Calculated properties

With SOGGA11, we obtain for In2AlGaN3Sb (Pm) a density of states within about 0.4 eV of the Fermi level of 0.164 states/eV per atom and an energy of mixing from In2Ga2N3Sb and In2Al2N3Sb in the Pm structure of 11.90 meV/atom.
With DD-RSH-CAM, we obtain for wolframite-type MgWO₄ (P2/c) a calculated smallest direct gap of 6.015 eV. In the lab, it shows a band gap of 4.06 eV (wolframite, direct, optical absorption).
With M06-SX, we obtain for AgGaI₄ (I-4) a calculated smallest direct gap of 3.671 eV.
Calculations on GdAgGa₂Al (I-4m2) with DFT-HSE06 yield an elastic constant C13 of 52.31 GPa, an elastic constant C33 of 174.9 GPa, an elastic constant C44 of 64.36 GPa, a largest spin moment on one atom of 7.168 μB, a Poisson's ratio (Hill average) of 0.228 and a longitudinal speed of sound in a polycrystal of 4.662 km/s.